DFT results

crystal & case & method & remark & energy difference from the polar Pca2_1 phase, E − E(Pca2_1) [meV per formula unit] \\
\hline
non-polar orthorhombic (Pbcn) Hf0.75Zr0.25O2 with Sc on 6.25% of the cation sites and compensating vacancies on 1.56% of the O sites & stress-free, one quasi-random Hf23Zr7Sc2O63 cell & r2SCAN+rVV10 & not checked against measurements & 90.3 \\
antipolar orthorhombic Pbca ZrO$_2$ with cation fractions of 6.25% magnesium and 12.5% niobium & σ = 0, single SQS configuration, Zr$_{26}$Nb$_4$Mg$_2$O$_{64}$ & PBEsol & not checked against measurements & -5.7 \\
vacancy-compensated Na-doped Hf$_{0.5}$Zr$_{0.5}$O$_2$ (monoclinic, P21/c) with 6.25% Na on cation sites and 4.69% vacancies on O sites & σ = 0, single SQS configuration, Hf$_{15}$Zr$_{15}$Na$_2$O$_{61}$ & r2SCAN+rVV10 & not checked against measurements & -39.7 \\
tetragonal Hf$_{0.5}$Zr$_{0.5}$O$_2$ in P42/nmc with La at 6.25% and Ce at 3.12% of the cation sites and O vacancies at 1.56% of the O sites for charge neutrality & σ = 0, single SQS configuration, Zr$_{15}$Hf$_{14}$La$_2$CeO$_{63}$ & HSE06 on r2SCAN+rVV10 geometries & the same calculation in r2SCAN+rVV10 missed its lab check & 17.1 \\